DFT results

- WTiO4 (001) in P2/c, no. 13, 4.9 Å film: DFT-PBE mean nearest-neighbor separation 1.880 Å, film thickness (nucleus to nucleus) 4.374 Å, minimum interatomic distance 1.814 Å
- SnGeSi3 in R3m, no. 160, neutral V_{Ge} center (site 1 of 2), 30-atom cell, from the pure elements: PET-MAD-S 1.6 (machine-learned potential) formation energy 3.87 eV
- CoAg in R-3m, (11-20) surface, 5.4 Å film: WC work function 4.03 eV
- SnSiO4 in I41/amd, (110) surface, 7.0 Å film: DFT-PBE electron affinity χ 6.15 eV